| formula | space group | system | functional | nearest-neighbor distance of Ni at the dislocation core [Å] | Löwdin atomic charge of Ni at the dislocation core [e] | distance r from the core center, most stable site [Å] | excess Voronoi cell volume at its preferred segregation site in the solute-free core [%] |
|---|---|---|---|---|---|---|---|
| Mo | Im-3m | Ni on Mo's site at the 1/2⟨111⟩ screw dislocation, Burgers vector 1/2⟨111⟩, line along ⟨111⟩, one defect per 8.1 Å of line | DFT (PBEsol) | 2.6 | 0.41 | 1.7 | 3.3 |